Calculated properties

a single F adatom on bare tetragonal W2N(001), of the β-Mo2N type / rev-vdW-DF2 (remark: not checked against measurements; the surface is metastable, as it has a lower form) / adsorption energy referenced to the isolated gas-phase atom (negative if bound) -5.650 eV